Calculated properties

We ran derived from the RPA on formation and cohesion (on PBEsol's orbitals) on LaB2N3 in P63/mcm and found that its formation energy per nitrogen atom in the random phase approximation is -2.56 eV.

When LiVN₂ in Pna2₁, No. 33 is calculated with derived from the RPA on formation and cohesion (on PBEsol's orbitals), the formation energy per nitrogen atom in the random phase approximation is -1.48 eV.

We ran derived from the RPA on formation and cohesion (on PBEsol's orbitals) on Be₂PN₃ in Cmc2₁, No. 36 and found that its formation energy per nitrogen atom in the random phase approximation is -2.15 eV.

When cubic BN is calculated with derived from the RPA on formation and cohesion (on PBEsol's orbitals), the formation energy per nitrogen atom in the random phase approximation is -2.55 eV.

When Sr₂Ru₂GeN in Immm, No. 71 is calculated with derived from the RPA on formation and cohesion (on PBEsol's orbitals), the formation energy per nitrogen atom in the random phase approximation is -2.34 eV.